First-principles data

[HSE06] Ba4NiO6 [R-3c], neutral Li interstitial, 44-atom cell: calculated width of the largest electronic gap close to EF = 2.381 eV, calculated energy separation between the highest filled and lowest empty states = 2.381 eV, net μ_spin per cell = 1 μ_B, maximum spin magnetic moment on a single atom = 0.924 μ_B